1. Ni₂Co₁₀Ta₃Ge [Fmmm]: r²SCAN volume 12 Å³ per atom